{"formula": "CNH adsorbed on Rh(111)", "xc": "rev-vdW-DF2", "shortest bond from adsorbate C to surface Rh [Å]": 2.04, "C-N bond length within the adsorbate [Å]": 1.25, "N-H bond length within the adsorbate [Å]": 1.02}